r2SCAN meta-GGA gives a (112̄0)-oriented surface of rhombohedral Al₁₆Nd₁₅O₄₈ (space group R32) a surface formation energy of 1.5 J/m2.